First-principles data

compound & symmetry & case & experimental value & theory & remark & result \\
\hline
LiZnCl3 & Cmc2_1, orthorhombic & two-dimensional (2D) nanosheet, 1 monolayer & - & HSE06+D3(BJ) & - & conduction band minimum below the vacuum level 2.49 eV \\
Ti4N3 & Cmmm, orthorhombic & - & - & r2SCAN+SOC & - & electronic density of states near the Fermi level (within about 0.4 eV) 0.480 states/eV per atom \\
ordered In2S1.5Se1.5 & C2, monoclinic & - & - & DFT (PBEsol) & - & electronic density of states near the Fermi level (within about 0.2 eV) 0.124 states/eV per atom; modulus of rigidity (Hill average) 19.82 GPa; aggregate Young's modulus Y (VRH) 54.39 GPa; ν_VRH 0.372; polycrystalline longitudinal elastic wave velocity v_l 4.184 km/s; aggregate shear-wave velocity V_S 1.889 km/s \\
ordered Ge0.25Si0.75 & P3m1, trigonal & neutral vacant germanium site (site 2 of 2), supercell size: 32 atoms & - & AM05 & - & calculated ε(lowest unoccupied) − ε(highest occupied) 0.000 eV \\
tetragonal zircon BiVO4 & I4_1/amd, tetragonal & phosphorus substituting for oxygen, 1 in every 24 substituted & - & AM05 & - & total spin magnetic moment of the cell 1 μB; maximum spin magnetic moment on a single atom 0.752 μB \\
YNi4In & F-43m, cubic & - & a = 7.034 Å (MgCu4Sn type) & r2SCAN meta-GGA & - & lattice parameter a 6.989 Å \\
MgTeMoO6 & P21212 & sheet, 2 layers & - & HSE06 hybrid DFT & - & conduction band minimum below the vacuum level 4.57 eV \\
Hf3Ga3Al4Tl2 & F222 & - & - & DFT-LDA & - & electronic density of states near the Fermi level (within about 0.4 eV) 0.296 states/eV per atom \\
MgLaPd2 & R-3m, rhombohedral & - & - & DFT (PBEsol) & - & electronic density of states near the Fermi level (within about 0.2 eV) 0.480 states/eV per atom; Fermi velocity averaged over the Fermi surface 4.984 10⁵ m/s; modulus of rigidity (Hill average) 29.89 GPa; aggregate Young's modulus Y (VRH) 79.31 GPa; elastic constant C11 121.0 GPa; elastic constant C12 56.29 GPa \\
CoPdNi5 & R3m, rhombohedral & - & - & PET-OMat-S (machine-learned potential) & - & lowest zone-center optical phonon frequency (negative if imaginary) 57.27 1/cm \\
MnBiNbO5 & P1, triclinic & antimony substituting for bismuth, 1 in every 4 substituted & - & DFT (PBEsol) & - & total spin magnetic moment of the cell 0.000 μB; maximum spin magnetic moment on a single atom 4.115 μB \\
La4Ni3O8 & I4/mmm, tetragonal & germanium substituting for nickel (site 1 of 2), 1 in every 6 substituted & - & HSE06 hybrid DFT & doubtful: it includes the strain energy of another functional's geometry & substitutional energy -1.92 eV \\
HfWTi2O8 & C222, orthorhombic & neutral vacant oxygen site (next to 1 Hf and 2 Ti), supercell size: 36 atoms & - & r2SCAN meta-GGA & - & mean radial displacement of the defect's first coordination shell (positive outward) 0.026 Å; maximum displacement of a host atom from its unrelaxed position 0.116 Å \\
ordered Sc5Sb1.5As1.5 & P-62m, hexagonal & neutral scandium-on-antimony antisite defect, supercell size: 32 atoms & - & r2SCAN+D3(BJ)+SOC & - & electronic density of states near the Fermi level (within about 0.4 eV) 0.855 states/eV per atom \\
CaZn2Si2 & I4/mmm, tetragonal & (100) facet, film thickness 6.3 Å & - & DFT (PBEsol) & - & electronic density of states near the Fermi level (within about 0.2 eV) 0.460 states/eV per atom \\
Ag2CuPS4 & I-4, tetragonal & (100) facet, film thickness 5.5 Å & - & r2SCAN meta-GGA & - & IP 5.63 eV \\